First-principles data

Within HSE, a W substitutional on Cd in hawleyite (cadmium(II) sulfide) is found to have a PL FWHM (300 K, hole capture, initial charge +1) of 0.41 eV. CH2NC(CH3)NC(ads) on Ru(10-15) was studied in RPBE//rev-vdW-DF2 (remark: the same calculation in rev-vdW-DF2 missed its lab check), where its formation energy relative to CH4(g), NH3(g) and H2(g) equals 5.67 eV. the cleavage of adsorbed SiI2 into adsorbed SiI and one I adatom on the Si-terminated (021) face of TiSi2 in the C49 structure (lattice constants ordered a < c < b) was studied in RPBE//rev-vdW-DF2 (remark: an adsorbate has partly split; the saddle has no imaginary mode on a rigid slab), where its forward activation barrier from the adsorbed reactant equals 0.01 eV. Within detailed balance with unit sticking on optB88-vdW//rev-vdW-DF2, MoCl5 adsorbed on Si-terminated tetragonal MoSi2(112) (remark: the same calculation in rev-vdW-DF2 missed its lab check on binding energies; some starts fell apart, so it may be short-lived) is found to have a log₁₀ of the desorption rate coefficient in s⁻¹ at 200 °C of -17.4, a log₁₀ of the desorption rate coefficient in s⁻¹ at 300 °C of -11.2 and a log₁₀ of the desorption rate coefficient in s⁻¹ at 400 °C of -6.9. Within LAK on r2SCAN geometries, a Ga atom (bonded to 4 O; 3.40 Å from the defect) at an O vacancy holding one H (charge -1; as H on metal; the missing O was bonded to 1 Ga and 3 Zn; nearest metals Ga at 1.5 Å, Zn at 1.7 Å, Zn at 1.8 Å, Zn at 2.0 Å and Ga at 3.3 Å) in a-GaZnO (Ga:Zn = 1:1) (remark: such values missed their lab check; a learned potential made the glass; metals trap two of the electrons, and in HSE06 such forms are almost never as stable as charge +1) is found to have a C_Q (e²qQ/h) of ⁷¹Ga of -18.1 MHz. Within transition-state theory on r2SCAN+rVV10, the reaction AsH3(g) → AsH2* + H* (dissociative adsorption) at the two atoms of one dimer (bare Ge and bare Ge) on biaxially strained (−3.0%) clean Ge(001)-(2×1) (slab model with a 2.41 nm² lateral cell) (remark: this method missed its lab check on barriers) is found to have a base-10 logarithm of the per-site rate (s⁻¹, per free site) of barrier crossing from the gas at 1 Torr and 300 °C of 2.7, a base-10 logarithm of the per-site rate (s⁻¹, per free site) of barrier crossing from the gas at 1 Torr and 400 °C of 2.7, a base-10 logarithm of the per-site rate (s⁻¹, per free site) of barrier crossing from the gas at 1 Torr and 500 °C of 2.6, a log₁₀ of the first-order rate constant for reaction from the adsorbed state, in s⁻¹, at 300 °C of 6.4, a log₁₀ of the first-order rate constant for reaction from the adsorbed state, in s⁻¹, at 400 °C of 7.3 and a log₁₀ of the first-order rate constant for reaction from the adsorbed state, in s⁻¹, at 500 °C of 7.9. Within ωB97M-V//ωB97X-D3(BJ), SbO⁺ → Sb⁺ + O in the gas phase (remark: not checked against measurements; an atom's spin-orbit lowering may be too small) is found to have a dissociation energy at 0 K of 4.55 eV. The band of the antisymmetric deformation of SiH3 bonded to Si (mixed with the scissor of SiH2 bonded to C and Si; 2 modes per cell) at the reacting site after the step Si2H6(g) → Si2H5* + H* (at the two atoms of one dimer (bare Si and bare C)) on silicon (001) (clean, 2x1 reconstruction) (computational cell 2.4 nm² in area) was studied in GGA-PBEsol (remark: not checked against measurements; the product may have lower forms), where its I_IR per cell (E ⊥ surface) equals 40 km/mol. antiparallel bilayer SnS2 with AbC AcB stacking (+2% equibiaxial strain, bottom-up stacking notation, uppercase anions) was studied in r2SCAN+rVV10 (remark: not checked against measurements), where its vacuum-aligned VBM (upper-side vacuum as zero, at 0.48 of the Γ-to-K path) equals -7.129 eV, its wavefunction weight on layer 1 from the bottom at the valence band edge E_v equals 48 %, its wavefunction weight on layer 2 from the bottom at the valence band edge E_v equals 52 %, its energy of the conduction band bottom at M with the top-side vacuum level set to zero equals -5.356 eV, its layer-projected weight of the conduction band minimum (CBM) on layer 1 from the bottom equals 37 % and its layer-projected weight of the conduction band minimum (CBM) on layer 2 from the bottom equals 63 %. Within ωB97M-V//r2SCAN+rVV10, 1,2,4-triazole adsorbed on amorphous Si3N4 with 4.3 NH2 and 4.3 NH per nm² (non-dissociative adsorption, θ = 0.86 nm⁻²) (remark: not checked against measurements; one small patch, and a learned potential made the glass; the surface is metastable, as it has a lower form) is found to have an adsorption energy (negative if bound) of -1.11 eV. An O atom (bonded to 1 In, 1 Ga and 2 Zn; 2.84 Å from the defect) at an O vacancy (charge +2; the missing O was bonded to 1 In, 1 Ga and 2 Zn; nearest metals Zn at 2.4 Å, In at 2.5 Å, Zn at 2.7 Å, Zn at 2.9 Å and Ga at 3.0 Å) in amorphous In-Ga-Zn oxide (In:Ga:Zn = 1:1:2) was studied in r²SCAN (remark: such values missed their lab check; a learned potential made the glass; includes a lasting rearrangement of the glass; the sign means little, as η is near 1), where its ¹⁷O C_Q equals 3.46 MHz and its electric field gradient asymmetry parameter equals 0.94. Within r2SCAN on r2SCAN+rVV10 geometries, the reaction Si-H + H2O → Si-OH + H2 of one molecule with one Si-H bond in amorphous SiN:H network in which H makes up 20% of the atoms (Si44N62H26 cell) (for a single site chosen for its low-energy transition state, bond length 1.49 Å, the Si under attack bound to 1 H and 3 N and the departing H to 1 Si) (remark: barely checked against measurements; the glass is a bond-switching model; probably about 0.2 eV too low, to judge by coupled cluster on molecules) is found to have an energy of the activated complex relative to the free gas and the bare glass of 0.83 eV and a reaction barrier measured from the molecule's most stable state beside the bond of 0.48 eV. An O atom (of a hydroxyl; neighbours Ga at 1.98 Å (which has 5 O), In at 2.21 Å (5 O), In at 2.54 Å (6 O); H at 0.975 Å; 0.98 Å from the defect) at interstitial H (charge +1; as a hydroxyl; nearest metals Ga at 2.5 Å, In at 2.7 Å, In at 2.8 Å, Ga at 3.1 Å and In at 3.1 Å) in InGaZnO4 in the amorphous state was studied in LAK on r2SCAN geometries (remark: such values missed their lab check; a learned potential made the glass), where its ¹⁷O C_Q equals -6.02 MHz and its electric field gradient asymmetry parameter equals 0.18. An Al substitutional on Ge in quartz-type germanium oxide (ground-state configuration in each charge state) was studied in DD-r2SCAN (remark: not checked against measurements), where its defect relaxation volume in charge state -1 at E_F = E_VBM equals 3.1 Å3, its trace of the relaxation volume tensor for q = -1, E_F at the CBM equals -4.5 Å3, its strain derivative of the defect formation energy, dE_f/dε, for biaxial tension in the (001) plane, q = -1, E_F at the VBM equals -17 meV/%, its rate of change of the formation energy with uniaxial-stress tensile strain along [100], q = -1, Fermi energy at the valence band edge, lowest value over orientations equals -10 meV/% and its strain coefficient of the formation energy (tension positive) for uniaxial loading along [100] with free lateral relaxation, most positive over orientations, charge -1, Fermi level at E_V equals 1 meV/%. Within LAK on r2SCAN geometries, an O atom (bonded to 4 Zn; 3.19 Å from the defect) at an O vacancy holding two H (charge +2; as one H on metal and a hydroxyl; the missing O was bonded to 1 Ga and 3 Zn; nearest metals Ga at 1.9 Å, Zn at 1.9 Å, Zn at 2.1 Å, Zn at 2.8 Å and Zn at 3.3 Å) in a-GaZnO (Ga:Zn = 1:2) (remark: such values missed their lab check; a learned potential made the glass) is found to have a ¹⁷O C_Q of 2.00 MHz. the product complex of the gas-phase abstraction TiI4 + SiCl3 → TiI3 + SiCl3I (doublet) was studied in ωB97X-D3(BJ), where its interatomic distance R(Ti-I) for the bond cleaved during the reaction equals 2.75 Å, its MBO of the Ti–I bond that breaks in the reaction equals 0.55, its Si-I bond distance (bond that forms during the reaction) equals 2.44 Å and its Mayer bond index of the Si-I bond that the reaction creates equals 1.04. The reaction Ru(C5H5)* + H2 → RuH* + CpH on methylated amorphous SiO2 (a model of SiOCH), with 2.8 Si-CH3 and 1.4 OH per nm², carrying the product of O-H* + RuCp2 → O-Ru(C5H5)* + CpH (in-plane cell area 1.45 nm², pressure of the gas 10 Pa) was studied in transition-state theory on r2SCAN+rVV10 (remark: not checked against measurements; a lower path may exist; a spin crossing wasn't calculated; its electronic state is in doubt; one patch of a glass that a learned potential made; the slab may have a lower form; with estimated vibrations), where its activation energy for reaction out of the adsorbed state from the Arrhenius equation at 250 °C equals 1.44 eV, its log10 A (s⁻¹), reaction from the adsorbed state, 250 °C equals 13.1, its log10 of the forward rate constant from the adsorbed state (s⁻¹) at 250 °C equals -0.7, its log10(k_−1/s⁻¹) for the reverse step at 250 °C equals 3.5 and its log10(forward TOF / s⁻¹) at 250 °C, without the back reaction equals -7.0. ZrO2 (polar orthorhombic, No. 29) doped with La and Nb on 6.25% and 6.25% of the cation sites respectively (zero stress, one Zr28La2Nb2O64 special quasirandom structure (SQS)) was studied in HSE (remark: not checked against measurements), where its a equals 5.297 Å, its cell length b equals 5.092 Å and its c equals 5.117 Å. the gas-phase formation of MoO2(CH3O)F and HF from MoO2F2 and CH3OH by protonolysis was studied in CCSD(T)//ωB97X-D3(BJ) (remark: the same calculation in ωB97M-V missed its lab check on activation energies; its basis overbinds saddles with such heavy atoms, so the barrier is probably too low), where its activation enthalpy ΔH‡ at 298 K for the singlet pathway from isolated reactants equals -1.7 kJ mol⁻¹. Within HSE06 on r2SCAN geometries, rhombohedral InGaZnO4 (R3m) with Nb substituting for 25% of the In (3.1×10²¹ dopants per cm³) (crystal with Ga and Zn in separate layers, periodic array of neutral dopants, at the undoped r2SCAN lattice, site symmetry 3m, no spin-orbit coupling) (remark: not checked against measurements; another form is close in energy, and other methods may prefer it; its carriers are neither clearly free nor bound; the conduction band edge is ill-defined) is found to have a change in energy on doping of the lowest component of the split majority-spin conduction band edge of -0.179 eV, a spectral weight of the lowest sublevel of the split conduction band edge (majority spin) of 45 %, a doping-induced conduction band edge shift ΔE_c for the second split level from the bottom (majority spin) of 0.282 eV and a spectral weight of the second-lowest level into which the conduction band edge splits (majority spin) of 50 %. perovskite BaTiO3 with 3 Ti replaced by Zr in a supercell of 8 formula units (single SQS, zero stress, space group Cm, pseudocubic a ≤ b ≤ c) was studied in r2SCAN+rVV10 (remark: not checked against measurements), where its lattice constant a equals 4.049 Å, its unit-cell dimension b equals 4.105 Å, its lattice constant c equals 4.105 Å, its volume per formula unit equals 68.22 Å3, its ⟨B–X–B⟩ angle (B = octahedral cation, X = bridging anion) equals 173.7 ° and its maximum deviation from 90° of the angles between lattice vectors equals 0.2 °. an M-phase (P21/c) Hf0.5Zr0.5O2 (-111) film with 5 layers of metal ions and vacuum on both sides (alternating planes of hafnium and zirconium, uptake of 2 H2O per 44 Å² cell on each face) was studied in r2SCAN+rVV10 (remark: not checked against measurements; sensitive to the arrangement of H), where its interplanar spacing of cation planes 1 and 2, indexed from the surface with the higher vacuum energy level equals 3.153 Å, its interplanar spacing of cation planes 2 and 3, indexed from the surface with the higher vacuum energy level equals 3.159 Å, its interplanar spacing of cation planes 3 and 4, indexed from the surface with the higher vacuum energy level equals 3.158 Å and its interplanar spacing of cation planes 4 and 5, indexed from the surface with the higher vacuum energy level equals 3.152 Å. Within transition-state theory with Eckart tunneling on r2SCAN-D4//ωB97X-D3(BJ), the gas-phase oxidative addition PtCl2(CO) + Si2H6 → Pt(SiH3)2Cl2(CO) (remark: the same calculation in ωB97M-V missed its lab check on rates; in ωB97M-V at 300 °C it's limited by collisions, so only an upper bound; overstated, as the saddle lies below the reactants; may be far slower at low pressure) is found to have a log10 of the high-pressure-limit rate constant (cm³ molecule⁻¹ s⁻¹) at 100 °C of -9.5, a log10 of the high-pressure-limit rate constant (cm³ molecule⁻¹ s⁻¹) at 200 °C of -9.5, a log10 of the high-pressure-limit rate constant (cm³ molecule⁻¹ s⁻¹) at 300 °C of -9.4 and a log10 of the high-pressure-limit rate constant (cm³ molecule⁻¹ s⁻¹) at 400 °C of -9.6. Within HSE06 on r2SCAN+rVV10 geometries, polar Pca2₁ HfO2 containing Sr on 3.12% of cation sites together with compensating O-site vacancies on 1.56% of O sites (epitaxially strained to the (001) plane of the polar phase at 0% biaxial strain, in its own lowest-energy orientation, single Hf31SrO63 SQS) (remark: not checked against measurements) is found to have a relative energy with respect to the ferroelectric Pca2_1 film of 0.0 meV per formula unit.